Computed values

| Formula | Case | Functional | Remark | Result |
|---|---|---|---|---|
| product complex of the gas-phase abstraction MoH2(EtCp)2 + O → MoH(EtCp)2 + OH | in the S = 1 spin state | ωB97X-D3(BJ) | - | Mo–H distance (bond broken in the reaction) 2.51 angstrom; bond order (Mayer) of the Mo–H bond broken on going from reactants to products 0.05; O-H internuclear distance for the bond formed in going from reactants to products 0.96 angstrom; O-H Mayer bond order (bond formed by the reaction) 0.94 |
| outward diffusion of N at the ferromagnetic Ni(111) surface | the most weakly bound atom of an adsorbed layer of 4.2 N atoms/nm² (2 per cell), with the others left on the surface, from its most stable site 2.15 to 4.3 Å deep to that up to 2.15 Å deep | BEEF-vdW on rescaled rev-vdW-DF2 geometries | not checked against measurements | energy barrier for the entire pathway, neglecting zero-point vibrational energy 1.57 eV |
| AlH(CH3) adsorbed on the Cl-precovered (6.6 nm⁻²), Al/Co-terminated CoAl(110) surface | in-plane cell area 0.91 nm² | rev-vdW-DF2 | a bond is so stretched that an adsorbate may be little more than its pieces; an adsorbed state may be short-lived | smallest bond length between Al of the adsorbate and Co of the surface 2.43 angstrom; shortest bond between an Al atom of the adsorbate and an Al atom of the surface 2.97 angstrom; smallest bond length between H of the adsorbate and Co of the surface 1.53 angstrom; intra-adsorbate Al–C bond length 1.96 angstrom; intra-adsorbate C–H bond length 1.10 angstrom |
| reaction TaI5* + Al* → TaI4* + AlI* on Al-terminated Al3Ta(110) precovered with 17.2 Al per nm² | in-plane cell area 1.4 nm² | harmonic transition-state theory on optB88-vdW//rev-vdW-DF2 | the same calculation in rev-vdW-DF2 missed its lab check on clean surfaces' barriers; the surface itself rearranges; close to its periodic image, so may depend on the cell's size; the barrier may be too low, as DFT didn't follow the whole path; a lower minimum lies just before the saddle; DFT didn't follow the whole path; may be too fast, as any rise to the separated fragments isn't counted | log10 of the forward rate constant in s⁻¹ at 200 °C, per site at unit coverages 9.4; log10 of the forward rate constant in s⁻¹ at 300 °C, per site at unit coverages 9.9; log10 of the forward rate constant in s⁻¹ at 400 °C, per site at unit coverages 10.3 |